First-principles data

## diamond-cubic germanium, substitutional O, q = -1, S = 1/2, O displaced into an interstitial-vacancy-like configuration
HSE06 results
remark: from a small supercell, whose images affect the defect strongly
length of each of the 2 shortest O–Ge contacts, counting neighbors of O and of its unrelaxed position: 1.84 Å
O–Ge distance for the 3rd nearest Ge atom among the neighbors of O and of its initial site: 2.91 Å
interatomic distance between O and the 4th nearest of the germanium atoms neighboring it or its starting position: 2.98 Å